Simulation summary

When K6OCl4 [No. 167] is calculated with r²SCAN+rVV10, the absolute value of the nuclear quadrupole coupling constant of oxygen is 0.247 MHz and the highest O NQR frequency is 0.074 MHz. We ran DFT (r2SCAN) on Nb3VGa2C2 [P3m1] and found that its principal EFG component V_zz at the V site is 0.28 ×10²¹ V/m², its V quadrupolar asymmetry parameter η_Q is 0.19, its absolute value of the nuclear quadrupole coupling constant of vanadium is 0.358 MHz and its highest V NQR frequency is 0.076 MHz. When C20H18B2N2O12 [No. 2] is calculated with r²SCAN+rVV10, the calculated electronic band gap is 3.2 eV. We ran DFT (r2SCAN) on Ca2GeO4 (calcium orthogermanate) [No. 14] and found that its K/G is 2.21, its longitudinal sound velocity is 6.40 km s⁻¹, its shear sound velocity is 3.40 km s⁻¹, its average sound speed v_avg is 3.80 km s⁻¹, its Debye temperature is 481 K and its glass limit of κ_lat is 1.3 W/mK. When Chevrel-phase LaMo6Se8 is calculated with DFT (r2SCAN), the site-projected magnetic moment of Mo is 0.06 μ_B. When Zr6Rh5Cu [No. 71] is calculated with DFT (r2SCAN), the reflectivity (450 nm) is 34 %, the reflectivity (550 nm) is 41 %, the reflectivity (633 nm) is 59 % and the reflectivity (650 nm) is 61 %. When BaCr2(P2O7)2 [P-1] is calculated with r²SCAN+U shifted to the HSE06 gap, the n_∞ is 1.67, the high-frequency dielectric constant is 2.79, the optical constant n at 589 nm is 1.69, the long-wavelength birefringence is 0.032, the birefringence value (Δn) at λ = 589 nm is 0.035 and the V-number is 54. We ran DFT (r2SCAN) on Cd4Be3Si3O12Te [No. 218] and found that its mean Bader charge on cadmium atoms is 1.18 e, its mean Bader charge on beryllium atoms is 1.77 e, its mean Bader charge on silicon atoms is 3.32 e, its mean Bader charge on oxygen atoms is -1.62 e and its mean Bader charge on tellurium atoms is -0.59 e. When Pd5CuAu6 [No. 65] is calculated with DFT (r2SCAN), the real permittivity ε′ at 633 nm is -9.9 and the ε_2 at 633 nm is 16. We ran DFT (r2SCAN) on SrAu3In3 [No. 59] and found that its wavelength of the reflectance dip is 520 nm and its reflectivity at the bottom of the spectral dip is 57 %. When C8H14O10 [No. 14] is calculated with r²SCAN+rVV10, the mean Bader charge on carbon atoms is 0.85 e, the mean Bader charge on hydrogen atoms is 0.40 e and the mean Bader charge on oxygen atoms is -1.25 e. We ran r²SCAN+U+rVV10 on RbCrH2F6 [C2/c] and found that its saturation magnetisation μ_0M_s is 0.27 T. We ran DFT (r2SCAN) on the 119Sn Mössbauer spectrum of Cu5SnGe [P4/mmm] and found that its isomeric shift of Sn referred to CaSnO3 or SnO2 is 1.56 mm/s, its Sn quadrupole splitting is 0.80 mm/s, its principal EFG component V_zz at the Sn site is -9.70 ×10²¹ V/m² and its Sn quadrupolar asymmetry parameter η_Q is 0.00. We ran r²SCAN+rVV10 on KSrInCl6 [P-31c] and found that its DOS effective mass m_d* of the conduction band is 0.94 m0, its effective density of states in the conduction band at 300 K is 2.3e+19 cm^-3, its energy separation between the two lowest conduction bands is 0.14 eV, its m_h is 8.2 m0, its hole DOS mass m_dh is 23 m0 and its effective DOS N_v (T = 300 K) is 2.7e+21 cm^-3. When Y2Au3Al6 [No. 189] is calculated with DFT (r2SCAN), the wavelength of the reflectance dip is 630 nm and the reflectivity at the bottom of the spectral dip is 45 %. When La6CuTe5 [No. 12] is calculated with r²SCAN+rVV10, the principal EFG component V_zz at the Cu site is -2.31 ×10²¹ V/m², the Cu quadrupolar asymmetry parameter η_Q is 0.18, the absolute value of the nuclear quadrupole coupling constant of copper is 12.3 MHz and the highest Cu NQR frequency is 6.18 MHz. We ran DFT (r2SCAN) on MoO3 (molybdic oxide) [No. 191] and found that its splitting of the top two valence bands is 0.00 eV. When RbNaCd2Sb2 [No. 164] is calculated with hybrid DFT (HSE06), the calculated direct band gap is 0.40 eV, the bandgap calculated with spin–orbit coupling (SOC) is 0.14 eV and the calculated direct band gap with SOC is 0.17 eV. We ran DFT (r2SCAN) on Sc3Ge2 [No. 148] and found that its stiffness matrix element C11 is 182 GPa, its stiffness matrix element C12 is 46.8 GPa, its stiffness matrix element C13 is 40.5 GPa, its stiffness matrix element C33 is 118 GPa, its stiffness matrix element C44 is 45.1 GPa and its stiffness matrix element C14 is 2.3 GPa. We ran DFT (r2SCAN) on SrIr2O6 [No. 162] and found that its stiffness matrix element C11 is 213 GPa, its stiffness matrix element C12 is 123 GPa, its stiffness matrix element C13 is 68.8 GPa, its stiffness matrix element C33 is 103 GPa, its stiffness matrix element C44 is 41.4 GPa and its stiffness matrix element C15 is 12.7 GPa. We ran DFT (r2SCAN) on Ti3Fe2Zn3 [P-62m] and found that its magnetic moment is 0.1 μB/atom. When Ba3ZrTi2O9 [No. 164] is calculated with DFT (r2SCAN), the DOS effective mass m_d* of the conduction band is 2.7 m0, the effective density of states in the conduction band at 300 K is 1.1e+20 cm^-3, the energy separation between the two lowest conduction bands is 0.00 eV, the m_h is 2.0 m0, the hole DOS mass m_dh is 6.2 m0 and the effective DOS N_v (T = 300 K) is 3.8e+20 cm^-3. We ran DFT (r2SCAN) on TiW5Cr6 [No. 71] and found that its shear modulus μ is 119 GPa, its Young's modulus is 311 GPa, its Poisson's ratio ν is 0.30, its mass density is 13 g/cc, its bulk modulus under hydrostatic loading is 263 GPa and its universal anisotropic index is 0.39. We ran r²SCAN+rVV10 shifted to the HSE06 gap on VP2H8Br6 [No. 87] and found that its refractive index for 589 nm light polarised normal to the c axis is 2.25 and its index of refraction for c-polarized light (589 nm) is 2.91. We ran DFT (r2SCAN) on BaPd2Au10 [No. 69] and found that its real permittivity ε′ at 633 nm is -4.6 and its ε_2 at 633 nm is 15. We ran DFT (r2SCAN) on V4Cr3Ga [No. 123] and found that its cell volume per atom is 13 Å³/atom. We ran DFT (r2SCAN) on BaGeRuO6 [No. 149] and found that its DOS effective mass m_d* of the conduction band is 5.7 m0, its effective density of states in the conduction band at 300 K is 3.4e+20 cm^-3, its energy separation to the next conduction band of the same spin is 0.23 eV, its m_h is 5.2 m0, its hole DOS mass m_dh is 4.2 m0 and its effective DOS N_v (T = 300 K) is 2.1e+20 cm^-3. When Zn2NiTeO6 [No. 15] is calculated with r²SCAN+U, the Curie-Weiss temperature θ_CW is 26 K. When LaPdPt [No. 63] is calculated with DFT (r2SCAN), the DOS at the Fermi level (SOC included) is 0.31 per eV per atom. We ran r²SCAN+rVV10 on BaP3 [P21/c] and found that its K/G is 1.71, its longitudinal sound velocity is 4.60 km s⁻¹, its shear sound velocity is 2.64 km s⁻¹, its average sound speed v_avg is 2.93 km s⁻¹, its Debye temperature is 298 K and its glass limit of κ_lat is 0.64 W/mK. When HfV2Mo [No. 71] is calculated with DFT (r2SCAN), the Hf 5d PDOS at E_F (states/eV/Hf atom) is 0.52, the V 3d PDOS at E_F (states/eV/V atom) is 1.27 and the Mo 4d PDOS at E_F (states/eV/Mo atom) is 0.48. We ran r²SCAN+U on Rb2Mn(HPO4)(H2PO4)F2 [No. 4] and found that its nearest-neighbour H–O distance is 1.00 angstrom, its nearest-neighbour P–O distance is 1.51 angstrom, its nearest-neighbour Mn–F distance is 1.85 angstrom and its nearest-neighbour Rb–F distance is 2.82 angstrom.